r2SCAN meta-GGA predicts that CaEu<sub>4</sub>Br<sub>4</sub>F<sub>6</sub> (space group I4mm, No. 107) (remark: the magnetic order is undecided) has a maximum local magnetic moment of 6.78 μB, a magnetisation μ<sub>0M</sub> of 1.08 T and an E(lowest non-FM order) − E(FM) of 0.0 meV per magnetic atom.
DFT (PBE) predicts that GdMnO3 (space group Pnma) has a maximum local magnetic moment of 6.77 μB, a magnetisation μ<sub>0M</sub> of 0.59 T and an E(lowest non-FM order) − E(FM) of -29 meV per magnetic atom.
r2SCAN+U predicts that MnTiO<sub>4</sub> (space group P-42<sub>1</sub>m, No. 113) has a maximum local magnetic moment of 2.55 μB, a magnetisation μ<sub>0M</sub> of 0.00 T and an E(lowest non-FM order) − E(FM) of -6.5 meV per magnetic atom.
r2SCAN meta-GGA gives ZrFeNi4 (space group F-43m) a maximum local magnetic moment of 3.25 μB, a magnetisation μ<sub>0M</sub> of 0.65 T, a modulus of the electron spin polarization P(E<sub>F</sub>) of 32 % and an E(lowest non-FM order) − E(FM) of 134.7 meV per magnetic atom.
r2SCAN meta-GGA gives CeNiAs (space group P-6m2, No. 187) a maximum local magnetic moment of 0.88 μB, a magnetisation μ<sub>0M</sub> of 0.20 T and a modulus of the electron spin polarization P(E<sub>F</sub>) of 90 %.
DFT (PBEsol) gives Cu4Mn3O8 (space group P2/m) a maximum local magnetic moment of 2.05 μB, a magnetisation μ<sub>0M</sub> of 0.48 T, a modulus of the electron spin polarization P(E<sub>F</sub>) of 67 % and an E(lowest non-FM order) − E(FM) of 5 meV per magnetic atom.
r2SCAN meta-GGA gives YSc<sub>2</sub>Si<sub>2</sub> (space group P4<sub>2</sub>/mnm, No. 136) (remark: the magnetic order is undecided) a maximum local magnetic moment of 0.16 μB, a magnetisation μ<sub>0M</sub> of 0.07 T, a modulus of the electron spin polarization P(E<sub>F</sub>) of 13 % and an E(lowest non-FM order) − E(FM) of 4 meV per magnetic atom.
r2SCAN+U predicts that SrFeTeO<sub>6</sub> (space group C2, No. 5) (remark: the magnetic order is undecided) has a maximum local magnetic moment of 3.40 μB, a magnetisation μ<sub>0M</sub> of 0.38 T and an E(lowest non-FM order) − E(FM) of 0.0 meV per magnetic atom.